Computed values

## Zr2PtGe in P21/m
HISS results
calculated band gap: 0.0 eV